{"compound": "Ga3NiIr2Ti3", "space_group": "P-62m", "method": "optB86b-vdW", "DOS near EF (about ±0.4 eV) [states/eV per atom]": 0.478}
{"compound": "ZnHf2C", "space_group": "P63/mmc", "system": "carbon-site phosphorus (P_C), site fraction 1/8", "method": "HSE", "DOS near EF (about ±0.4 eV) [states/eV per atom]": 0.419}
{"compound": "ZnPd2Mg", "space_group": "I4/mmm", "system": "neutral magnesium-on-zinc antisite defect (Mg_Zn), calculated in a cell of 32 atoms", "method": "v2-sregTM", "DOS near EF (about ±0.4 eV) [states/eV per atom]": 0.265}
{"compound": "Pd3CaSi2", "space_group": "Imm2", "system": "silicon-site arsenic (As_Si) (site 2 of 2), site fraction 1/12", "method": "HSE12", "DOS near EF (about ±0.4 eV) [states/eV per atom]": 0.266}
{"compound": "Cu6Pt", "space_group": "P-1", "method": "r2SCAN+rVV10", "DOS near EF (about ±0.4 eV) [states/eV per atom]": 0.326}
{"compound": "MoSi2-type Ti2Pd", "space_group": "I4/mmm", "system": "La substituting for Ti, 1 in 18", "method": "WC", "DOS near EF (about ±0.4 eV) [states/eV per atom]": 0.864}
{"compound": "BiPd6O8", "space_group": "Fm-3m", "method": "r²SCAN", "DOS near EF (about ±0.4 eV) [states/eV per atom]": 0.195}
{"compound": "MnV10", "space_group": "C2/m", "method": "r²SCAN", "DOS near EF (about ±0.4 eV) [states/eV per atom]": 1.364}